Calculations on Ba5As3 (P6_3/mcm, no. 193) with r²SCAN yield an E_form of -1.3 eV/atom. With r²SCAN, we obtain for HfZr4N4 (I4/m, no. 87) a calculated density of 8.29 g/cm3, an E_hull (compound itself excluded from the hull) of 27 meV per atom, a crystal binding energy relative to isolated atoms of 7.11 eV/atom and a Fermi-level density of states of 0.45 per eV per atom. With r²SCAN, we obtain for Sr3PaO6 (P2_1/c, no. 14) a calculated density of 5.91 g/cm3, an E_hull (compound itself excluded from the hull) of 72 meV per atom, a crystal binding energy relative to isolated atoms of 6.05 eV/atom and a Fermi-level density of states of 0.56 per eV per atom. Calculations on AgGaTe2 (I-42d, no. 122) with r²SCAN yield a G of 18 GPa and an elastic modulus of 47 GPa. Calculations on the (11-3) facet of double perovskite LiSm2IrO6 with r²SCAN yield a surface formation energy of 1.2 J m-2. Calculations on Ni5B2 (C2/c, no. 15) (species: O2) with r²SCAN yield an energy release (−ΔE) on reactive uptake of O2 of 7.60 eV per molecule and a relative mass taken up as O2 in the first step of 2.5 %. With r²SCAN, we obtain for Ca4AlZr4Ge7O28 (P1) (remark: the magnetic order is undecided) a largest atomic magnetic moment of 0.61 μB, a μ_0M_s of 0.02 T and a ferromagnetic stabilization energy relative to the lowest competing magnetic order of 0.0 meV per magnetic atom. With r²SCAN, we obtain for the (520) facet of Nb3Al2N (P4_132, no. 213) a WF of 3.9 eV. With RPBE, we obtain for the (0001) facet of Bi4GeTe7 (P-3m1, no. 164) a ΔE_H (RPBE) of 0.71 eV. Calculations on Y3Cu2Ga (Cmcm) with r²SCAN yield a V/N of 22 Å3/atom. With r²SCAN, we obtain for the (111) facet of Sc4TaRu5 (P4/mmm, no. 123) a WF of 4.0 eV. With the study of adsorption in HSE06 (starting from r2SCAN's structures), we obtain for the (100) facet of Zn2TaN3 (Cmc2_1, no. 36) a CO adsorption energy (HSE06) of -0.34 eV. With r²SCAN, we obtain for the (110) facet of Ba2W2N5 (C2/m, no. 12) a WF of 1.3 eV. Calculations on the (10-11) facet of Tl6SnBr8 (R-3, no. 148) with r2SCAN+rVV10 yield a surface formation energy of 0.2 J m-2. Calculations on Ag8Ge4TeSe4S7 (P1, no. 1) with DD-r2SCANH with spin-orbit coupling yield a theoretical bandgap energy of 1.4 eV. With RPBE, we obtain for the (11-21) facet of CaPdPb (P-62m, no. 189) a ΔE_H (RPBE) of -0.20 eV. With r²SCAN, we obtain for NbMn2Pd9 (P4/mmm, no. 123) a bulk modulus B of 174 GPa. With r²SCAN, we obtain for CuZn2GaTe4 (I-42m, no. 121) (elements: metals) a formation energy E_f of the most favorable swap defect between two different elements of 0.19 eV. Calculations on Hf5B6 (Cmmm, no. 65) with r²SCAN yield a calculated density of 11.97 g/cm3, an E_hull (compound itself excluded from the hull) of 17 meV per atom, a crystal binding energy relative to isolated atoms of 7.13 eV/atom and a Fermi-level density of states of 0.31 per eV per atom. With r²SCAN, we obtain for MnCo4 (I4/m, no. 87) a calculated density of 8.43 g/cm3, an E_hull (compound itself excluded from the hull) of 106 meV per atom and a crystal binding energy relative to isolated atoms of 4.41 eV/atom. Calculations on ScTi2N3 (P-3m1) with PBEsol yield a weighted surface energy of the Wulff shape of 1.473 J m-2, a surface area fraction of the dominant form on the equilibrium crystal shape of 100 %, a Wulff shape flatness of 1, an elongation of the equilibrium crystal shape of 1, a degree of sphericity of the equilibrium crystal habit of 0.81 and a formation energy E_f of 5 nm NPs of -1.846 eV/atom. Calculations on F substituting for O in Ba3(PO4)2 (R-3m, no. 166) with r2SCAN, against HSE06's band edges yield a donor level below the CBM of 2.55 eV, an acceptor level above the VBM of 4.45 eV and a depth ΔE of the deepest defect level from the closer of E_c and E_v of 2.55 eV. Calculations on the (100) facet of La3MgO (Pm-3m, no. 221) with RPBE yield a ΔE_N (RPBE) of -2.02 eV. Calculations on an interstitial Zn atom in β-TaON with the study of a defect (r2SCAN, against HSE06's band edges, with one trapped carrier's self-interaction removed) yield a defect formation energy for a midgap Fermi level, minimized over the allowed atomic chemical potentials of 1.89 eV and a formation energy of the interstitial with the Fermi level at midgap, referenced to the pure element of 1.89 eV. With HSE06, we obtain for ZrWO4 (P-1) a theoretical minimum vertical gap between the valence and conduction bands of 1.88 eV and a theoretical band gap including spin-orbit coupling of 1.56 eV. With r2SCAN+rVV10, we obtain for Zn5SeS4 (I-4, no. 82) a calculated density of 4.45 g/cm3, an E_hull (compound itself excluded from the hull) of 4 meV per atom and a crystal binding energy relative to isolated atoms of 3.28 eV/atom. Calculations on WO3 (R3c, no. 161) with HSE06 yield a theoretical bandgap energy of 3.5 eV. Experiment gives WO3 (monoclinic, P21/c) a band gap of 2.8 eV. With HSE06 with spin-orbit coupling, we obtain for Pb8Zr5Ti3O24 (Pm, no. 6) a CBM spin splitting (HSE06) of 1 meV, a HSE06 linear spin-splitting constant α_CBM of 0.12 eV Å, a HSE06 Rashba fraction of the CBM spin texture of 84 %, a proportion of conduction band edge spin polarization along one axis, HSE06 hybrid functional of 65 %, an overall proportion of CBM spin polarization along one axis from HSE06 of 62 % and a valley splitting Δ_v of the valence band edge at the HSE06 level of 0.000 meV. With r²SCAN, we obtain for Mg2Ti5C3 (R-3m, no. 166) a V/N of 14 Å3/atom. Calculations on vanadium substituting for Hf in Na3LiHf2S6 (C2/m, no. 12) with r2SCAN, against HSE06's band edges yield a donor level below the CBM of 2.26 eV, an acceptor level above the VBM of 1.21 eV and a depth ΔE of the deepest defect level from the closer of E_c and E_v of 1.21 eV. Calculations on SiAsTe3 (R-3, no. 148) with r2SCAN+rVV10 yield a bulk modulus B of 28 GPa. Calculations on SrAc5Te8 (I-4, no. 82) with r2SCAN+rVV10 yield an E_form of -1.9 eV/atom.